Compound  Space group  Case  Functional  Remark  Substitution energy E_sub [eV]
AlInP₂  #39  substitutional lead on the indium site (site 1 of 2), substitution level 1/8  r2SCAN+rVV10+SOC  -  1.83
zinc monoselenide  -  substitutional boron on the zinc site, substitution level 1/16  GGA-PBEsol  -  3.44
CrFeRh₁₄  #123  substitutional ruthenium on the rhodium site (site 2 of 5), substitution level 1/28  PET-OMat-S (machine-learned potential)  -  0.13
FeSi-type RuSi  P213  Au substituting for Si, 1 in 16  SevenNet-l3i5 (machine-learned potential)  -  2.41
Ti4NiGaN2  P-6m2  In substituting for Ga, 1 in 4  PET-OMat-S (machine-learned potential)  -  0.67
Nb₂SbTi  #131  substitutional indium on the antimony site, substitution level 1/8  HSE  -  1.48
Ca₂RuZn₃  #166  substitutional sodium on the calcium site, substitution level 1/8  BEEF-vdW  -  0.61
ZrIBr2  Cmcm  S substituting for Br, 1 in 16  r2SCAN-L  doubtful: it includes the strain energy of another functional's geometry  -0.20
Pb3SnO6  R-3  As substituting for Sn, 1 in 4  GGA-PBEsol  doubtful  1.37
sulphotsumoite (Bi₃STe₂)  -  substitutional ruthenium on the bismuth site (next to 3 S), substitution level 1/18  r²SCAN  doubtful: it includes the strain energy of another functional's geometry  0.88
A15 PtV₃  -  substitutional tungsten on the platinum site, substitution level 1/8  PET-OMat-S (machine-learned potential)  -  1.39
Sb₃SeZr₅  #193  substitutional phosphorus on the selenium site, substitution level 1/4  GGA-PBEsol  -  -0.54
CdS₈Zn₇  #6  substitutional indium on the zinc site (site 4 of 7), substitution level 1/14  r2SCAN+SOC  doubtful: it includes the strain energy of another functional's geometry  1.97
4H-germanium  #194  chlorine at a substitutional site (site 2 of 2), substitution level 1/72  MACE-MPA-0 (machine-learned potential)  -  1.21
GaIn₂Sb₃  #156  substitutional mercury on the gallium site (site 1 of 2), substitution level 1/8  rev-vdW-DF2  doubtful: it includes the strain energy of another functional's geometry  0.67
RhSiV₆  #200  substitutional gallium on the silicon site, substitution level 1/4  GGA-PBEsol  -  0.92